Computed values

| compound | symmetry | case | theory | enthalpy of formation [eV atom⁻¹] |
|---|---|---|---|---|
| monoclinic AuSc2GeTe5 | P2/m, no. 10 | spin-paired calculation | r2SCAN+rVV10 | -0.73 |